Computed values

Al6AgTiMo (space group P2), at 7.5 GPa by EAM (force field) -> average volume per atom 16.0 Å³/atom
VTiCl6 (space group P-31m) by PBE+D3(BJ) -> E_f -1.52 eV atom⁻¹
copper(I) bromide, sheet by r2SCAN -> average in-plane Young's modulus of the sheet 25.74 N/m
FeNaKF4 (space group I4mm), at 9 GPa by PBEsol -> maximum spin magnetic moment on a single atom 3.201 μB
WNbSSe3 (space group P3m1), -1% biaxial strain in the (0001) plane by GFN1-xTB (tight binding) -> average volume per atom 17.5 Å³/atom
CdMgSTe (space group R3m) by PBE (remark: without LO-TO splitting) -> highest-frequency Γ mode without LO–TO splitting 256 cm^-1
hafnium trisulfide, sheet, +2.4% biaxial strain in its plane by PBEsol -> strain energy E_s 10.06 meV/atom, avg. in-plane σ_2D (tension > 0) 2.970 N/m
manganese diboride (space group P6/mmm) by LDA (remark: not the ground state) -> density of states within about 0.2 eV of the Fermi energy 0.339 states/eV per atom, average electron speed at the Fermi level 4.632 10⁵ m/s, spin polarization ratio near the Fermi energy -0.65 %, maximum spin magnetic moment on a single atom 1.682 μB; vs measured: ordered moment 2.6 μB (for Mn, 77 K)